formula, symmetry, theory, heat of formation [eV/atom]
Li2CuFeO4, P2/m, r2SCAN+U, -1.62